Computed values

At the r²SCAN level, a Ga atom (bonded to 4 O; 3.27 Å from the defect) at an O vacancy holding two H (charge 0; as two H on metals; the missing O was bonded to 2 Ga and 1 Zn; nearest metals Ga at 1.8 Å, Zn at 2.0 Å, Zn at 3.0 Å, Zn at 3.1 Å and Ga at 3.2 Å) in amorphous gallium zinc oxide with an atomic Ga:Zn ratio of 1:1 (remark: not checked against measurements; a learned potential made the glass; includes a lasting rearrangement of the glass; with the core hole its sign may differ) shows an initial-state Ga 1s binding-energy shift (relative to its element's mean in the defect-free film) of -0.41 eV and an initial-state Ga 1s binding-energy shift (relative to the same atom without the defect) of 0.02 eV. According to LAK with a full core hole on r²SCAN geometries, an O atom (of a hydroxyl; neighbours Zn at 2.10 Å (which has 4 O), In at 2.17 Å (5 O), In at 2.65 Å (6 O); H at 0.974 Å; 0.97 Å from the defect) at interstitial H (charge +1; as a hydroxyl; nearest metals Ga at 2.4 Å, Zn at 2.5 Å, In at 2.6 Å, In at 3.1 Å and Zn at 3.1 Å) in a-InGaZnO4 (cooling rate 3 K/ps) (spectrum broadened by 1 eV, photon energies calibrated using the experimental ZnO peak) (remark: not checked against measurements; a learned potential made the glass) has a peak cross-section of the O K-edge absorption (1st of 3 peaks) of 1.23 Mb, a peak cross-section of the O K-edge absorption (2nd of 3 peaks) of 0.97 Mb and a peak cross-section of the O K-edge absorption (3rd of 3 peaks) of 0.41 Mb. According to RPBE, interstitial F (F_i) in Co [P6_3/mmc] (FM, p_HF = p_H2 = 1 bar, compound phases excluded) (remark: not checked against measurements) has a log10 of the solubility in F atoms per host atom (100 °C) of -62.6, a log10 of the solubility in F atoms per host atom (400 °C) of -36.7 and a log10 of the solubility in F atoms per host atom (800 °C) of -24.6. At the r²SCAN-D4//ωB97X-D3(BJ) level, the gas-phase protolysis HfI4 + CH3CH(CH3)OH → Hf(CH3CH(CH3)O)I3 + HI (remark: the same calculation in ωB97M-V missed its lab check on activation energies) shows an activation enthalpy at 298 K (from separated reactants, singlet path) of -11.6 kJ/mol. At the r²SCAN level, Ir migration by the vacancy mechanism in Ta2N [P-31m] (on Ta's site, paired with a vacancy of Ta) (remark: this method missed its lab check) shows an activation energy of diffusion at a fixed vacancy concentration of 2.81 eV. At the RPBE//rev-vdW-DF2 level, the reaction Ru(dmbd)(CO)3* → Ru(dmbd)(CO)2* + CO* on Ru(0001) precovered with 3.8 CO per nm² (1.59 nm² cell, dmbd: 2,3-dimethylbutadiene) (remark: the clean surface's value is doubtful; the top lies below the separated reactants or products) shows an energy of the transition state less that on the clean surface, both relative to the gas of 0.54 eV. According to PBEsol (partly with r²SCAN force constants) + T-matrix and Boltzmann transport, interstitial Ni (Ni_i) in zincblende AlP (1e20 neutral defects per cm³ at 300 K, in the relaxation time approximation) (remark: the same calculation in r2SCAN missed its lab check) has a phonon frequency (below which 50% of the heat is carried) of 2.9 THz and a phonon mean free path (below which 50% of the heat is carried) of 100 nm. At the LAK on r²SCAN geometries level, an O atom (bonded to 3 In and 1 Ga; 3.63 Å from the defect) at an O vacancy (charge 0; the missing O was bonded to 2 In and 2 Ga; nearest metals Ga at 1.5 Å, Ga at 1.7 Å, In at 2.5 Å, In at 2.7 Å and In at 3.6 Å) in amorphous indium gallium oxide with an atomic In:Ga ratio of 3:1 (remark: such values missed their lab check; a learned potential made the glass) shows a quadrupole coupling C_Q of ¹⁷O of -1.53 MHz. According to r²SCAN, a free-standing 0.62 nm diameter [100] nanowire of Al3Zr [I4/mmm] (D023 structure, 7 atoms per repeat, as Al5Zr2) (remark: magnetic here, unlike the bulk, perhaps spuriously) has a largest atomic magnetic moment of 0.70 μB, a lowest atomic magnetic moment (negative if opposed to the largest) of -0.07 μB and a net sum of the atomic magnetic moments (per 7-atom cell) of 0.63 μB. At the r²SCAN level, dissolved In in NbN [P-6m2] (element-rich limits at μi = μi(pure element) or where a vacancy formation energy reaches zero, other compounds neglected) (remark: not checked against measurements) shows an equilibrium activation energy of diffusion as an interstitial, from its most stable site (Nb-rich) of 11.78 eV and an equilibrium activation energy of diffusion as an interstitial, from its most stable site (N-rich) of 14.44 eV. At the rev-vdW-DF2 level, one iridium atom incorporated on the silicon sublattice of Ti5Si3 at 5.1 Å below the Si/Ti-terminated (0001) face (remark: run without spin, though it may be magnetic) shows a height of Ir above the clean surface's top atoms of -5.10 Å, a displacement of Ir from the lattice site of 0.06 Å, a distance from Ir to the nearest Ti of 2.61 Å, a distance from Ir to the nearest Si of 2.85 Å, a Bader charge of Ir of -2.11 e and a largest displacement of a host atom of 0.10 Å. According to binary-encounter-Bethe (BEB) theory on G0W0 levels//ωB97X-D3(BJ), gaseous AsH2Ph (name: phenylarsine) (remark: not checked against measurements) has a total electron-impact ionization cross section at 10 eV of 0.281 Å², a total electron-impact ionization cross section at 12 eV of 1.39 Å², a total electron-impact ionization cross section at 15 eV of 3.78 Å², a total electron-impact ionization cross section at 20 eV of 8.03 Å², a total electron-impact ionization cross section at 30 eV of 14.0 Å² and a total electron-impact ionization cross section at 50 eV of 18.3 Å².